We ran Boltzmann transport at a constant relaxation time (r2SCAN's bands fitted to HSE06's, with spin-orbit coupling) on NiHf2S4 in Fd-3m and found that its complexity factor (p-type, 10²⁰ carriers/cm³, 300 K) is 10.6.